| compound | space group | method | remark | result |
|---|---|---|---|---|
| Nb2LiNaS4 | P-3m1 | DFT-HSE06 | - | elastic constant C13 36.96 GPa; elastic constant C33 146.7 GPa; elastic constant C44 46.84 GPa; Hill-averaged Poisson ratio 0.224; vL (polycrystal) 6.208 km s⁻¹; polycrystalline transverse sound velocity 3.701 km s⁻¹ |
| ZnCu2PdY4 | R-3m | BEEF-vdW | - | formation energy -0.45 eV atom⁻¹ |
| MgCaSrPAs | Cmc21 | PET-OMAD-S+D3(BJ) (machine-learned potential) | without LO-TO splitting | highest optical phonon frequency at Γ 358 cm^-1 |
| Ti2W2N3 | I4/mmm | LAK | - | DOS within ~0.2 eV of EF 0.322 states/eV per atom |